{"compound": "amorphous mixed oxide of indium, gallium and zinc in the atomic proportions 2:1:2", "system": "O atom (bonded to 2 In and 1 Zn; 3.38 Å from the defect) at interstitial H (charge -1; as a hydroxyl; nearest metals Zn at 2.3 Å, Zn at 2.4 Å, In at 2.4 Å, Zn at 2.5 Å and Ga at 3.3 Å)", "method": "LAK on r2SCAN geometries", "remark": "such values missed their lab check; a learned potential made the glass; it may ionize in a larger cell; metals trap two of the electrons, and in HSE06 such forms are almost never as stable as charge +1", "NQCC C_Q for ¹⁷O [MHz]": 4.30}
{"compound": "amorphous In-Ga-Zn oxide (In:Ga:Zn = 10:1:1)", "system": "O atom (bonded to 4 In; 3.74 Å from the defect) at an O vacancy holding one H (charge +1; as H on metal; the missing O was bonded to 1 In, 1 Ga and 1 Zn; nearest metals Ga at 1.8 Å, Zn at 2.0 Å, In at 2.2 Å, In at 3.3 Å and In at 3.7 Å)", "method": "HSE06 on r2SCAN geometries", "remark": "such values missed their lab check; a learned potential made the glass; the structure isn't a minimum in HSE06", "NQCC C_Q for ¹⁷O [MHz]": 2.80}
{"compound": "amorphous In-Ga-Zn oxide (In:Ga:Zn = 2:1:3)", "system": "O atom (bonded to 1 In, 2 Ga and 1 Zn; 2.47 Å from the defect) at interstitial H (charge +1; as a hydroxyl; nearest metals Zn at 2.4 Å, Ga at 2.4 Å, In at 2.4 Å, Zn at 2.6 Å and In at 2.7 Å)", "method": "HSE06 on r2SCAN geometries", "remark": "such values missed their lab check; a learned potential made the glass; includes a lasting rearrangement of the glass", "NQCC C_Q for ¹⁷O [MHz]": -3.49}
{"compound": "low-density a-InGaZnO4 (ρ = 5.53 g/cm³)", "system": "O atom (bonded to 1 Ga and 2 Zn; 3.92 Å from the defect) at an O vacancy holding two H (charge 0; as two H on metals; the missing O was bonded to 3 In and 1 Ga; nearest metals Ga at 1.9 Å, In at 2.3 Å, In at 2.4 Å, In at 2.8 Å and Zn at 3.3 Å)", "method": "HSE06 on r2SCAN geometries", "remark": "such values missed their lab check; a learned potential made the glass; includes a lasting rearrangement of the glass", "NQCC C_Q for ¹⁷O [MHz]": 4.63}
{"compound": "a-In-Ga-O (cation ratio In:Ga = 3:1)", "system": "O atom (bonded to 4 In; 3.64 Å from the defect) at an O vacancy holding one H (charge -1; as H on metal; the missing O was bonded to 3 In and 1 Ga; nearest metals In at 1.9 Å, In at 2.0 Å, Ga at 2.1 Å, In at 2.7 Å and Ga at 3.7 Å)", "method": "HSE06 on r2SCAN geometries", "remark": "such values missed their lab check; a learned potential made the glass; it may ionize in a larger cell; metals trap two of the electrons, and in HSE06 such forms are almost never as stable as charge +1", "NQCC C_Q for ¹⁷O [MHz]": -2.60}
{"compound": "amorphous In-Ga-Zn oxide (In:Ga:Zn = 4:1:1)", "system": "O atom (neighbours Ga at 2.04 Å (which has 5 O), In at 2.19 Å (4 O), In at 2.20 Å (4 O), In at 2.21 Å (5 O); 2.54 Å from the defect) at an O vacancy with one H 2.5 Å away (charge -1; as H on metal; the missing O was bonded to 4 In; the metals nearest to the vacant site are In at 1.9 Å, In at 2.0 Å, In at 2.0 Å, In at 2.4 Å and In at 3.7 Å)", "method": "HSE06 on r2SCAN geometries", "remark": "such values missed their lab check; a learned potential made the glass; the structure isn't a minimum in HSE06; it may ionize in a larger cell; metals trap two of the electrons, and in HSE06 such forms are almost never as stable as charge +1; includes a lasting rearrangement of the glass", "NQCC C_Q for ¹⁷O [MHz]": -2.72, "η (EFG)": 0.40}
{"compound": "a-In-Ga-O (cation ratio In:Ga = 1:2)", "system": "O atom (bonded to 3 Ga at 1.78 to 2.03 Å), melt-quench model no. 8, without defects", "method": "LAK on r2SCAN geometries", "remark": "such values missed their lab check; a learned potential made the glass", "NQCC C_Q for ¹⁷O [MHz]": 4.87}
{"compound": "a-In-Ga-O (cation ratio In:Ga = 1:5)", "system": "O atom (bonded to 1 In and 2 Ga; 2.48 Å from the defect) at interstitial H (charge -1; as H on metal; nearest metals Ga at 1.5 Å, Ga at 2.6 Å, Ga at 2.7 Å, In at 2.8 Å and Ga at 3.1 Å)", "method": "HSE06 on r2SCAN geometries", "remark": "such values missed their lab check; a learned potential made the glass; usually not the lowest form at this charge; includes a lasting rearrangement of the glass; the sign means little, as η is near 1", "NQCC C_Q for ¹⁷O [MHz]": 5.42}